Calculated properties

Within PBEsol, kotulskite (PdTe) (P63/mmc) is found to have a bulk modulus of 117 GPa. Th₅Rh₂ (310) (C2/c) was studied in r2SCAN, where its surface energy equals 1.29 J/m². Within r2SCAN, KZnGaF₆ (P312) is found to have an elongation of the equilibrium shape of 1, a flatness of the equilibrium shape of 1.4, a share of the equilibrium shape on its main form of face of 47 %, a mean surface energy of the equilibrium shape of 0.42 J/m², a formation energy of a 5 nm particle of -2.829 eV per atom and a sphericity of the equilibrium shape of 0.93. Within HSE06, Mn₁₆AuCr₇O₃₂ (P1̄) (remark: the magnetic order is undecided) is found to have a net moment of 0.05 μB per atom. ScTaC (Pmmn) was studied in r2SCAN, where its volume equals 15.4 Å³ per atom. Within r2SCAN, Zr₅Sn₃C (P6₃/mcm) is found to have a shear modulus of 76 GPa and a Young's modulus of 189 GPa. In experiments on GeSe (Pnma), the formation enthalpy is -50.3 kJ/mol (298.15 K, fluorine combustion calorimetry). germanium monoselenide (Cmcm) was studied in optB86b-vdW, where its energy of formation equals -0.22 eV per atom. C₃AsN₃F₈ (010) (C2/c) was studied in r2SCAN+rVV10, where its surface energy equals 0.14 J/m². BaAuGa (P2₁3) was studied in r2SCAN, where its density equals 7.93 g/cm³, its energy above competing phases equals -42 meV/atom, its cohesive energy equals 3.50 eV/atom and its states at Fermi level equals 0.23 per eV per atom. Pr₂NiIr₃ (0001) (R3̄m) (no spin) was studied in r2SCAN, where its work function equals 2.69 eV. Co₂P₅O₁₆ (P2/c) was studied in r2SCAN, where its elongation of the equilibrium shape equals 1.05, its flatness of the equilibrium shape equals 1.2, its share of the equilibrium shape on its main form of face equals 35 %, its mean surface energy of the equilibrium shape equals 0.913 J/m², its formation energy of a 5 nm particle equals -1.884 eV per atom and its sphericity of the equilibrium shape equals 0.89. vanadium(II) oxide (111) (Pmmn) was studied in r2SCAN+U+rVV10, where its surface energy equals 2.21 J/m².